## Nb3 Si2 in #127, -1.6% (100) biaxial strain
WC results
density of states N(E) averaged over approximately EF ± 0.2 eV: 0.684 states/eV per atom

## Hf3 Rh4 V1 in #139
HISS results
density of states N(E) averaged over approximately EF ± 0.2 eV: 0.356 states/eV per atom
spin polarization near EF: 16.32 %
max. atomic spin moment ms: 2.527 μ_B

## Al1 Mo4 Sn1 in #97
MACE-MPA-0 (machine-learned potential) results
volume: 16.4 Å3/atom

## Ca1 La2 O4 in #227
MACE-MPA-0+D3(BJ) (machine-learned potential) results
volume: 18.5 Å3/atom

## Cd3 Ga1 In4 Zr8 in #139, uniaxial strain ∥ [001]: -0.5%
DFT-r2SCAN results
volume: 21.3 Å3/atom

## Lu4ZrAg5 in P4/mmm, on the lattice of Sc4ZrAg5
DFT-HSE06 results
density of states N(E) averaged over approximately EF ± 0.2 eV: 0.570 states/eV per atom

## Li1 Nb13 O33 in #12, applied [100]–[010] shear of +0.75%
DFT-r2SCAN results
remark: doubtful: the cells may differ in a second way, such as a distortion that only some of them made, so their differences needn't come from the stated change
average electron effective mass: 0.88 m₀

## Hg2ZnSe3 in P-3m1
PET-OMAD-S (machine-learned potential) results
remark: without LO-TO splitting
highest-frequency Γ mode without LO–TO splitting: 152 cm^-1

## Ni1 S6 V3 in #148
DFT (LDA) results
net magnetic moment μ: 0.26 μB/atom

## HfCo2Ni2Al3 in P-4m2
DFT-PBEsol results
volume: 12.5 Å3/atom

## Hf1 S6 Se2 Zr3 in #156
r²SCAN+rVV10 results
E_onset (α = 10 μm⁻¹): 1.745 eV
reflectance at 589 nm: 34.58 %
real part of the complex refractive index at 589 nm: 3.464
extinction coefficient k at 589 nm: 1.118
real part of the complex refractive index at 193 nm: 2.126
extinction coefficient k at 193 nm: 1.996

## HfZr3Se12 in Cm, +1.5% uniaxial strain along [010]
HSE06+D3 results
calculated band gap: 1.28 eV

## Be2 Hg3 Se4 Te1 in #160
DFT-r2SCAN results
volume: 25.5 Å3/atom

## Be1 Pb2 Sn1 Te4 in #10
MACE-MPA-0 (machine-learned potential) results
heat of formation: -0.17 eV per atom

## post-aragonite CaCO3, pressure: 6 GPa
DD-RSH-CAM results
calculated band gap: 8.68 eV

## Ge4 Se3 Te1 in #6, uniaxial strain ∥ [010]: -0.8%
rSCAN results
average electron effective mass: 0.28 m₀